At the DD-RSH-CAM level, the V_Se defect in Ga2TeSe2 (I4_1md) shows a transition level above valence band (+2/0) of 0.70 eV, a transition level below conduction band (+2/0) of 2.25 eV, a transition level above valence band (0/-1) of 2.08 eV, a transition level below conduction band (0/-1) of 0.87 eV, a transition level above valence band (-1/-2) of 2.11 eV and a transition level below conduction band (-1/-2) of 0.84 eV.

At the DFT-HSE06 level, the Hf_Al–O_N complex in wurtzite AlN shows a transition level above valence band (-1/-2) of 5.26 eV and a transition level below conduction band (-1/-2) of 0.34 eV.